{"compound": "InScCs2F6", "space_group": "Fm-3m, cubic", "method": "DFT-r2SCAN", "shear modulus G [GPa]": 13, "modulus of elasticity [GPa]": 35}
{"compound": "Ca2MgZnAs2Cl2", "space_group": "P3m1", "system": "light: 450, lifetime: 1, gap: G0W0, bands: semilocal", "method": "G0W0@r2SCAN, with r2SCAN's spin-orbit correction", "computed energy gap of the cell's light-absorbing material [eV]": 2.60}
{"compound": "AlCo2S4", "space_group": "Fd-3m, cubic", "method": "DFT-PBEsol", "cell volume per atom [Å^3/atom]": 15.2}
{"compound": "In2Se3", "space_group": "Cc", "system": "no spin", "method": "r2SCAN+rVV10", "ρ [g cm⁻³]": 5.33, "atomization energy per atom [eV atom⁻¹]": 3.34, "measured": "In2Se3 (P63/mmc): density = 5.67 g/cm³; In2Se3 (phase not stated): cohesive energy = 3.05 eV per atom (heats of formation)"}
{"compound": "Os3Ru6Ti7Sb4", "space_group": "R3m, rhombohedral", "method": "DFT-r2SCAN", "enthalpy of formation [eV atom⁻¹]": -0.68}
{"compound": "InBi2NaSe4", "space_group": "R-3m, rhombohedral", "method": "r2SCAN+rVV10", "remark": "without spin-orbit coupling", "computed electronic band gap [eV]": 0.35}
{"compound": "wurtzite-stannite Cu2CdGeS4", "space_group": "Pmn21", "method": "DFT-r2SCAN", "net magnetic moment μ [μB per atom]": 0.00}
{"compound": "RuFe", "space_group": "Pm-3m, cubic", "method": "DFT-r2SCAN", "incompressibility [GPa]": 230}
{"compound": "MoWZrO7", "space_group": "P2_1, monoclinic", "method": "r2SCAN+rVV10", "ρ [g cm⁻³]": 6.81, "decomposition energy (negative if stable) [meV/atom]": 32, "atomization energy per atom [eV atom⁻¹]": 6.72, "electronic DOS g(E_F) [per eV per atom]": 0.06}
{"compound": "Pd5NiTe", "space_group": "P4/mmm, tetragonal", "system": "double counting: fixed, bands: pbesol, kelvin: 600", "method": "PBEsol+DMFT at 600 K with a fixed double counting", "share of the density of states projected onto magnetic ions at the poorer gap edge in dynamical mean-field theory (0 if there is no gap or a wide band sets it) [%]": 0.00}
{"compound": "GaY4N5", "space_group": "Pmn2_1, orthorhombic", "method": "DFT-r2SCAN", "enthalpy of formation [eV atom⁻¹]": -1.66}
{"compound": "HfZr3C2", "space_group": "R3m", "method": "DFT-r2SCAN", "ρ [g cm⁻³]": 7.71, "decomposition energy (negative if stable) [meV/atom]": 32, "atomization energy per atom [eV atom⁻¹]": 7.16, "electronic DOS g(E_F) [per eV per atom]": 0.55}
{"compound": "Ti2O5B", "space_group": "Cmcm, orthorhombic", "method": "DFT-r2SCAN", "cell volume per atom [Å^3/atom]": 10.3}
{"compound": "Co3MnF12", "space_group": "P-1", "method": "r2SCAN+U", "ρ [g cm⁻³]": 3.99, "decomposition energy (negative if stable) [meV/atom]": 5}
{"compound": "TiSrC", "space_group": "Pmmn, orthorhombic", "method": "DFT-r2SCAN", "ρ [g cm⁻³]": 3.50, "decomposition energy (negative if stable) [meV/atom]": 276, "atomization energy per atom [eV atom⁻¹]": 5.08, "electronic DOS g(E_F) [per eV per atom]": 0.45}
{"compound": "TaZrN3", "space_group": "Ibca, orthorhombic", "method": "DFT-r2SCAN", "net magnetic moment μ [μB per atom]": 0.00}
{"compound": "wurtzite LiF", "method": "DFT-r2SCAN", "enthalpy of formation [eV atom⁻¹]": -3.14, "measured": "LiF (Fm-3m): formation enthalpy = -616 kJ/mol (298 K)"}
{"compound": "Sc2B3N5", "space_group": "P2_1, monoclinic", "method": "DFT-r2SCAN", "enthalpy of formation [eV atom⁻¹]": -1.63}
{"compound": "AuGaZrO4", "space_group": "P-1", "method": "DFT-r2SCAN", "enthalpy of formation [eV atom⁻¹]": -2.28}
{"compound": "Co2NbLiB8", "space_group": "Amm2, orthorhombic", "method": "DFT-r2SCAN", "incompressibility [GPa]": 241}
{"compound": "GdN", "space_group": "Fm-3m", "system": "(100) surface", "method": "DFT-r2SCAN", "surface energy per unit area [J/m^2]": 1.01}
{"compound": "Fe6NbTi3Sb4(1 1 2) surface", "space_group": "Cmm2, orthorhombic", "method": "DFT-r2SCAN", "surface energy per unit area [J/m^2]": 1.59}
{"compound": "Co6TaSc(1 1 1) surface", "space_group": "Fm-3m, cubic", "method": "DFT-r2SCAN", "surface energy per unit area [J/m^2]": 2.14}
{"compound": "MgCdAs8", "space_group": "P-1", "system": "(100) surface", "method": "r2SCAN+rVV10", "ionization potential [eV]": 3.99}
{"compound": "FeGa3", "space_group": "P63/mmc", "system": "double counting: fixed, kelvin: 600", "method": "r2SCAN+DMFT at 600 K with a fixed double counting, paramagnetic", "energy gap from paramagnetic DMFT [eV]": 0.0, "mass renormalisation factor within DMFT": 1.40}
{"compound": "SbO2(1 0 -1) surface", "space_group": "C2, monoclinic", "method": "DFT-r2SCAN", "surface energy per unit area [J/m^2]": 0.33}
{"compound": "BiCa2SrN3", "space_group": "C2/m, monoclinic", "method": "DFT-HSE06", "ρ [g cm⁻³]": 4.64}
{"compound": "W2ZnBaTe6", "space_group": "P-1, triclinic", "method": "DFT-r2SCAN", "ρ [g cm⁻³]": 6.78, "decomposition energy (negative if stable) [meV/atom]": 77, "atomization energy per atom [eV atom⁻¹]": 3.84, "electronic DOS g(E_F) [per eV per atom]": 0.09}
{"compound": "ScY3P4", "space_group": "R-3m, rhombohedral", "method": "r2SCANh", "ρ [g cm⁻³]": 4.14}
{"compound": "AgTiVO5", "space_group": "P21/c", "method": "DFT-r2SCAN", "enthalpy of formation [eV atom⁻¹]": -2.38}
{"compound": "Ca3SbP", "space_group": "R3c, rhombohedral", "method": "diffusion Monte Carlo on cohesion (with LDA's fixed nodes)", "atomisation energy per atom calculated with diffusion QMC [eV atom⁻¹]": 3.48}
{"compound": "Al4RhFe3", "space_group": "I4/mmm, tetragonal", "method": "DFT-r2SCAN", "cell volume per atom [Å^3/atom]": 12.7}